Computed values

With PBEsol (partly with r²SCAN force constants) + T-matrix and Boltzmann transport, we obtain for the point defect Ta_Ga in ZnInGaO4 in R3m, #160 (modeled as ordered, 1 x 10^20 defects per cm^3 of charge +2, ignoring phonon scattering by free carriers, mean over all directions) (remark: the same calculation in r2SCAN missed its lab check on dopants that give free carriers; the real, disordered material conducts heat much less well) a phonon thermal conductivity at 300 K with the defect's mass mismatch but unchanged force constants of 20.3 W m⁻¹ K⁻¹.

With DFT (r2SCAN), we obtain for the point defect N_F in sellaite (MgF2) (remark: the spin is unsure) a no. of unpaired e⁻ (charge +3) of 1, a no. of unpaired e⁻ (charge +2) of 0.0, a no. of unpaired e⁻ (charge +1) of 1, a no. of unpaired e⁻ (charge 0) of 2, a no. of unpaired e⁻ (charge -1) of 1 and a no. of unpaired e⁻ (charge -2) of 0.0.

With r²SCAN+rVV10//rev-vdW-DF2, we obtain for Cl transfer from adsorbed SiClOC(CH3)(CHC(CH3)(O)) to the Si-terminated (011) surface of MnP-type RhSi (lattice constants b < a < c) to form SiOC(CH3)(CHC(CH3)(O))* and Cl* (remark: not checked against measurements) a reaction energy for separately adsorbed reactants and products of 0.52 eV.

With r²SCAN+rVV10, we obtain for a Pca2_1 HfO2 (011) slab in vacuum (4 cation layers) (polarization along c, per 37 Å² cell: 3 H2O on each side, 1 H⁺ removed from the positive side and added to the negative side) (remark: not checked against measurements) an average M–H2O bond length for H2O attached to 1 metal center at the P+ surface of 2.15 angstrom and an average Bader charge of H2O coordinated to 1 cation on the positively polarized surface of 0.01 e.

Calculations on the aqueous cleavage of the Ge-O bond of GeCl2(OH)-OGeH3 (a cluster model of GeO2) by water (3 further explicit waters, in pure water, associative path) with ωB97M-V/SMD//B3LYP-D4 (remark: this method missed its lab check) yield an overall free-energy barrier ΔG‡ (25 °C, largest climb from the reactants or any earlier minimum) of 29.4 kJ/mol and a log10 k (Eyring, per bond, k in s⁻¹, 25 °C, pure water) of 7.6.

With ωB97M-V//ωB97X-D3(BJ), we obtain for the formation of H⁺ and MoH2 by cleavage of the rearranged molecular ion MoH3⁺ in the gas phase (remark: not checked against measurements) a dissociation energy (T = 0 K) of 8.41 eV.

With HSE06 (partly with r²SCAN force constants) + T-matrix and Boltzmann transport, we obtain for the point defect F_Si in Si (neutral charge state, 1 unpaired electron, off-site F, resembling a vacancy–interstitial pair) (remark: the same calculation in r2SCAN missed its lab check; leaves out scattering by the defect's spin or reorientation; rough, as it's largely extrapolated to long waves; rough, as its spin state depends on the k-points; rough, as an atom is too loosely held to be harmonic) a lattice thermal conductivity (LTC) with 1 × 10^21 defects/cm^3 at T = 300 K of 15.8 W m⁻¹ K⁻¹.

With r²SCAN with HSE06 band edges, we obtain for the point defect Co_Ga in GaP (remark: this method missed its lab check on levels) a zero-phonon line energy E_ZPL for capture of a hole by the defect with charge -2 of 1.93 eV, a Franck–Condon shift for hole capture at charge -2 of 0.22 eV, an average phonon energy for hole capture in charge state -2 of 28 meV, a lower bound to the Huang-Rhys S factor for hole capture at a centre in charge state -2 of 7.8, a classical hole capture barrier from the configuration coordinate diagram (initial charge -2) of 3.42 eV and a PL FWHM (300 K, hole capture, initial charge -2) of 0.26 eV.

With DFT (LDA), we obtain for Pca2_1 Hf0.5Zr0.5O2:Sc with 6.25% Sc on the cation sublattice and 1.56% compensating plus 3.12% uncompensated V_O on the O sublattice (mechanically free, single Hf15Zr15Sc2O61 SQS, monodomain, long axis as 1, polarization as 3, sign of P taken from the fluorite reference) (remark: not checked against measurements) a stiffness matrix element C11 of 384 GPa, a stiffness matrix element C22 of 377 GPa, a stiffness matrix element C33 of 360 GPa, a stiffness matrix element C23 of 131 GPa, a stiffness matrix element C13 of 129 GPa and a stiffness matrix element C12 of 162 GPa.

With PBEsol ΔSCF on r²SCAN geometries, we obtain for the V_Al–O_N complex in AlN (charge -2, atom: Al with 1 O at 1.82 Å and 3 N at 1.87 to 1.89 Å, 1.8 Å from the defect) (remark: such values missed their lab check, which had only other elements) an Al 2p binding energy shift with respect to the pristine bulk of -0.35 eV.

Calculations on the reaction Y-O + HF → Y-F + H-O of one molecule with one Y-O bond in non-crystalline Y2Si2O7 (averaged over 3 representative bonds) with PBE0-D3(BJ) on r²SCAN+rVV10 geometries (remark: the same calculation in r2SCAN+rVV10 missed its lab check on reaction energies; a learned potential made the glass; the search is unsure in glasses with a metal; many such bonds gave no path; at some sites the attacked bond doesn't fully break) yield a reaction energy relative to the gas-phase molecule and the pristine glass (negative = exothermic) of -0.50 eV.

With r²SCAN+rVV10, we obtain for the reaction Si-C + H2 → Si-H + H-C of one molecule with one Si-C bond in a-SiC:H with 42 at.% H (modeled as Si40C44H60) (at one typical 1.89 Å bond of the attacked SiC4 unit, leaving-group C attached to 2 H and 2 Si, its other bonds at 105°, 107° and 115° to this one) (remark: this method missed its lab check on reaction energies; the glass is a bond-switching model) a Gibbs free energy of reaction at 25 °C with each gas at 1 bar of 1.13 eV, a Gibbs free energy of reaction at 400 °C with each gas at 1 bar of 1.59 eV and a Gibbs free energy of reaction at 900 °C with each gas at 1 bar of 2.22 eV.

Calculations on an ordered monolayer of the carboxylic acid C5H10O2 (R-COOH → RCOO* + ½ H2, R = butyl) on pristine Cu(111) (grafting density 3.64 molecules/nm², 1 per simulation cell) with rev-vdW-DF2 (remark: this kind of calculation missed its lab check) yield a film thickness from the topmost atom of the uncoated substrate to the topmost atom of the monolayer, ignoring hydrogen of 5.6 angstrom.

Calculations on an O atom (neighbours Ga at 1.85 Å (which has 4 O), In at 2.15 Å (6 O), In at 2.18 Å (6 O); 3.21 Å from the defect) at an O vacancy (charge 0; the missing O was bonded to 2 In and 1 Ga; nearest metals Ga at 1.6 Å, In at 1.9 Å, In at 2.6 Å, In at 3.5 Å and In at 3.7 Å) in amorphous 3:1:1 indium-gallium-zinc oxide with DFT (r2SCAN) (remark: such values missed their lab check; a learned potential made the glass; it may ionize in a larger cell) yield a C_Q (e²qQ/h) of ¹⁷O of 3.11 MHz and an electric field gradient asymmetry parameter of 0.84.

With HSE06 on r²SCAN geometries, we obtain for an O atom (neighbours Zn at 2.00 Å (which has 3 O), In at 2.11 Å (5 O), Zn at 2.17 Å (5 O), In at 2.31 Å (6 O); 2.94 Å from the defect) at an O vacancy (charge +1; the missing O was bonded to 4 Zn; nearest metals Zn at 1.8 Å, Zn at 1.8 Å, Zn at 1.9 Å, Zn at 2.1 Å and Ga at 3.4 Å) in amorphous 5:1:6 indium-gallium-zinc oxide (remark: a learned potential made the glass; it may ionize in a larger cell; this form is never the stable one in HSE06) a s contribution to the local spin moment in the PAW sphere of 0.005 electrons and a np↑ − np↓ within the atomic PAW sphere of 0.032 electrons.

With DFT (r2SCAN), we obtain for V_O near the GeO2/Ge(001) interface (0.6 Å into the amorphous GeO2 from interface 1, total charge +1, reaction: among the atoms of Ge-H-Ge, a step that breaks Ge-H and forms Ge-Ge and O-H) (remark: one path at one site in one model; a more direct path may be much lower; may include a change elsewhere in the stack; more than one step, with one saddle converged; the products have a lower arrangement; only H's modes are counted; not checked against measurements) a forward-barrier shift from zero-point motion with hydrogen of -0.077 eV, a zero-point energy contribution to the forward reaction barrier for deuterium of -0.054 eV, a zero-point correction to the reverse barrier with hydrogen of -0.168 eV, a zero-point contribution to the barrier of the back reaction with deuterium of -0.119 eV, a zero-point energy correction to the reaction energy, with hydrogen of 0.091 eV and a zero-point vibrational energy (ZPVE) correction to the energy of reaction, deuterium case of 0.064 eV.

With ωB97M-V/SMD//B3LYP-D4, we obtain for the aqueous cleavage of the Si-O bond of Si(OH)2F-OSi(OH)3 (a cluster model of SiO2) by HF2⁻ (3 further explicit waters, etchant at 1 mol/L, associative path) (remark: this method missed its lab check) a gas-phase ΔEel part of the activation Gibbs energy at 25 °C of 3.5 kJ/mol, an implicit solvation term in ΔG‡ (25 °C) of 28.4 kJ/mol, a ΔZPE‡ at 25 °C of 2.3 kJ/mol, a thermal enthalpy part of the Gibbs energy barrier at 25 °C of -1.8 kJ/mol and a −TΔS‡ at 25 °C of 3.3 kJ/mol.

With ωB97M(2)//PBE0-D3(BJ), we obtain for the gas-phase reaction GeCl3(OEt) → GeCl3 + OEt (remark: not checked against measurements) a bond dissociation enthalpy, ΔH_298 of 369.4 kJ/mol.

Calculations on the Σ17 (410)[001] symmetric tilt grain boundary in bcc Nb with PBEsol + Landauer transport (remark: the same calculation in r2SCAN missed its lab check; may depend on the cell's size) yield a resistance-area product of 0.517 fΩ m², an average reflection probability R of 50.1 % and a Landauer conductance per unit area of 0.9709 ×10¹⁵ S/m².

Calculations on the gas-phase ligand exchange WH2Cp2 + Zn(C2H5)2 → WH(C2H5)Cp2 + ZnH(C2H5) with ωB97M-V//ωB97X-D3(BJ) yield an Eckart κ(T) for the highest transition state at T = 100 °C of 1, an Eckart κ(T) for the highest transition state at T = 200 °C of 1, an Eckart κ(T) for the highest transition state at T = 300 °C of 1 and an Eckart κ(T) for the highest transition state at T = 400 °C of 1.

With ωB97M-V/C-PCM//B3LYP-D4, we obtain for the reaction of HCl(aq) with the low-k SiOCH model cluster Si(OSiH3)2(CH3)-OSiH3 that cleaves the Si–O bond (extra explicit H2O: 3, etchant: 1 mol/L, preassociated, pathway: direct, no adduct) (remark: this method missed its lab check; the change with temperature is unreliable) a lg(k/s⁻¹) per bond from Eyring theory at 80 °C and c(preassociated etchant) = 1 mol/L of -1.6.

With HISS, we obtain for an O vacancy with added H and F near the a-SiO2/a-InGaZnO4 interface (model 2) (1.7 Å from interface 1 on the amorphous SiO2 side) (remark: one site in one model; includes a wider rearrangement of the stack; the defect moves or rebonds away from this site; not checked against measurements) a binding energy (positive if bound) relative to a free H atom and a free F atom (charge +2 before and after) of 8.06 eV, a binding energy (positive if bound) relative to a free H atom and a free F atom (Fermi level at the VBM of amorphous InGaZnO4) of 8.06 eV and a binding energy (positive if bound) relative to a free H atom and a free F atom (Fermi level at mid-gap of amorphous InGaZnO4) of 8.06 eV.

Calculations on Ni solute in TiC in Fm-3m, #225 (chemical-potential range limited by precipitation of the pure elements or by vacancies forming spontaneously, without other compounds as competing phases) with RPBE on r²SCAN geometries (remark: the same calculation in r2SCAN missed its lab check) yield an equilibrium activation energy Q for diffusion via C vacancies in the Ti-rich limit, measured from its lowest-energy site of 1.92 eV and an equilibrium activation energy for diffusion by the C vacancy mechanism, relative to its most stable site (C-rich limit) of 2.90 eV.

With HSE06 ΔSCF on r²SCAN geometries, we obtain for Al on Ge's site next to As on Ge's site in diamond-cubic Ge in Fd-3m (at the measured lattice, charge 0, atom: Ge with 1 Al at 2.44 Å and 3 Ge at 2.44 to 2.45 Å, 2.4 Å from the defect) (remark: such values missed their lab check; one k-point can split like atoms by about 0.3 eV) a Ge 2p binding energy shift with respect to the pristine bulk of -0.39 eV.